First-principles data

| formula | symmetry | system | theory | remark | result |
|---|---|---|---|---|---|
| Ca3Ir | Pnma | - | r2SCAN | - | main component V<sub>zz</sub> of the EFG tensor at Ir 8.79 ×10²¹ V/m²; EFG asymmetry parameter η at the Ir site 0.08; absolute value of the nuclear quadrupole coupling constant of iridium 173 MHz; highest ν<sub>NQR</sub>(Ir) 86.8 MHz |
| high-pressure clinoenstatite (magnesium metasilicate) | C2/c | Si<sub>Mg</sub>, site 4e, (x, y, z) = (0, 0.1, 0.25), μ limit with the lowest defect E<sub>form</sub> | r2SCAN with HSE06 band edges | further charges may be stable | ΔE<sub>f</sub>(q = +1) with the Fermi energy at the VBM -0.34 eV |
| loellingite iron diarsenide | - | p-type conduction | HSE06+SOC | - | thermopower at 900 K for a doping level of 1e+21 cm⁻³ 191 uV/K |
| hexagonal antiperovskite Ba<sub>3</sub>SbN | P6<sub>3</sub>/mmc | V<sub>Ba</sub> | r2SCAN+rVV10 with HSE06 band edges | - | no-phonon line energy for electron trapping by the defect in charge state +2 1.11 eV; reorganisation energy λ for electron capture by a centre of charge +2 0.75 eV; mean energy of the phonons coupled to electron capture by a center of charge +2 21 meV; classical CC-diagram barrier to nonradiative electron trapping by a defect of charge +2 0.05 eV |
| CoNbTe2 | Cmce | - | r2SCAN | - | spin-wave velocity along the slowest direction 9.9 km s⁻¹ |
| BaBi<sub>2</sub>O<sub>4</sub> | C2/m | La<sub>Ba</sub>, optimal growth conditions for forming the defect | r2SCAN+rVV10 with HSE06 band edges | further charges may be stable | formation energy ΔE<sub>f</sub> with the Fermi level at the center of the bandgap -0.23 eV |
| Zr2InC MAX phase | P63/mmc | - | r2SCAN+SOC | The undoped crystal's own electrons and holes change the coefficient by 10 μV/K or more up to 10²¹ per cm³ at 300 K, up to 10²¹ at 600 K and up to 10²¹ at 900 K, and the second set's often at heavier doping and lower temperature too. Those values hang on the overlap, and on giving electrons and holes the same relaxation time. r2SCAN can close a real gap. HSE06 gives these bands no gap | thermoelectric power of the undoped crystal at 600 K with density-of-states scattering -5 uV/K |
| ScFeP | Pnma | - | r2SCAN | - | magnon stiffness constant D 739 meV Å²; exchange constant A 14 pJ/m |
| Y<sub>2</sub>CuAuAl<sub>6</sub> | P4mm | - | r2SCAN | - | main component V<sub>zz</sub> of the EFG tensor at Au -2.30 ×10²¹ V/m²; EFG asymmetry parameter η at the Au site 0.00; absolute value of the nuclear quadrupole coupling constant of gold 30.4 MHz; highest ν<sub>NQR</sub>(Au) 15.2 MHz |
| Ba<sub>3</sub>SrRh<sub>2</sub>O<sub>9</sub> | P-3m1 | - | r2SCAN | - | magnon stiffness constant D 205 meV Å²; exchange constant A 1.5 pJ/m |
| YIn(PO<sub>4</sub>)<sub>2</sub> | I-4m2 | - | r2SCAN | signs depend on the cell's orientation | frequency-doubling coefficient d<sub>31</sub> 0.06 pm/V |
| Zr2Br3Cl3 | P-62m | - | r2SCAN+rVV10 shifted to the HSE06 gap | - | optical constant n at 589 nm 1.61 |
| LaMnSb<sub>2</sub> | P4/nmm | - | r2SCAN+SOC | - | anisotropy constant K 0.28 MJ/m³; magnetocrystalline anisotropy energy 0.19 meV per magnetic atom |
| BaOs<sub>2</sub>O<sub>6</sub> | P-31m | - | r2SCAN | - | main component V<sub>zz</sub> of the EFG tensor at Os 15.1 ×10²¹ V/m²; EFG asymmetry parameter η at the Os site 0.00 |
| HgNbI<sub>6</sub> | C2/m | - | r2SCAN+rVV10 shifted to the HSE06 gap | - | α<sub>dir</sub>(589 nm) 33 per μm |
| Mg<sub>4</sub>RhIrSn<sub>2</sub> | P-6m2 | - | r2SCAN | - | main component V<sub>zz</sub> of the EFG tensor at Ir -4.96 ×10²¹ V/m²; EFG asymmetry parameter η at the Ir site 0.00; absolute value of the nuclear quadrupole coupling constant of iridium 97.9 MHz; highest ν<sub>NQR</sub>(Ir) 48.9 MHz |